First-principles data

We ran DFT-r2SCAN on Sr2Cu3Si5 [Ibam] and found that its field gradient Vzz (Sr) is 2.66 ×10²¹ V/m², its field gradient's asymmetry (Sr) is 0.36, its quadrupole coupling size (Sr) is 19.6 MHz and its highest NQR line (Sr) is 3.24 MHz.
We ran r²SCAN+rVV10 on C$_{9}$H$_{15}$NO$_{3}$ [P2$_{1}$, no. 4] and found that its field gradient Vzz (N) is -7.76 ×10²¹ V/m², its field gradient's asymmetry (N) is 0.18, its quadrupole coupling size (N) is 3.84 MHz and its highest NQR line (N) is 3.05 MHz.
We ran r²SCAN+rVV10 on LiPbMgCl$_{5}$ [C2/c, no. 15] and found that its field gradient Vzz (Li) is 0.038 ×10²¹ V/m², its field gradient's asymmetry (Li) is 0.50, its quadrupole coupling size (Li) is 0.037 MHz, its highest NQR line (Li) is 0.019 MHz, its field gradient Vzz (Pb) is 29.2 ×10²¹ V/m² and its field gradient's asymmetry (Pb) is 0.31.
We ran r²SCAN+U on FeGaIrO$_{6}$ [P$\bar{3}$1c, no. 163] and found that its field gradient Vzz (O) is 6.46 ×10²¹ V/m², its field gradient's asymmetry (O) is 0.87, its quadrupole coupling size (O) is 4.00 MHz and its highest NQR line (O) is 1.08 MHz.
When CaIn3Bi4 [C2/m] is calculated with r²SCAN+rVV10, the field gradient Vzz (Ca) is -0.96 ×10²¹ V/m², the field gradient's asymmetry (Ca) is 0.51, the quadrupole coupling size (Ca) is 0.944 MHz and the highest NQR line (Ca) is 0.197 MHz.
We ran DFT-r2SCAN on La$_{2}$YHfN$_{4}$ [P2/m, no. 10] and found that its field gradient Vzz (Y) is 4.62 ×10²¹ V/m², its field gradient's asymmetry (Y) is 0.55, its field gradient Vzz (Hf) is 9.11 ×10²¹ V/m², its field gradient's asymmetry (Hf) is 0.97, its quadrupole coupling size (Hf) is 743 MHz and its highest NQR line (Hf) is 143 MHz.
We ran DFT-r2SCAN on PbZn$_{2}$F$_{6}$ [P$\bar{3}$1m, no. 162] and found that its field gradient Vzz (Pb) is -4.77 ×10²¹ V/m², its field gradient's asymmetry (Pb) is 0.00, its field gradient Vzz (Zn) is 0.79 ×10²¹ V/m², its field gradient's asymmetry (Zn) is 0.00, its quadrupole coupling size (Zn) is 2.32 MHz and its highest NQR line (Zn) is 0.695 MHz.
When CaScPd$_{2}$ [P4/mmm, no. 123] is calculated with DFT-r2SCAN, the field gradient Vzz (Ca) is -1.63 ×10²¹ V/m², the field gradient's asymmetry (Ca) is 0.00, the quadrupole coupling size (Ca) is 1.61 MHz, the highest NQR line (Ca) is 0.345 MHz, the field gradient Vzz (Sc) is 1.13 ×10²¹ V/m² and the field gradient's asymmetry (Sc) is 0.00.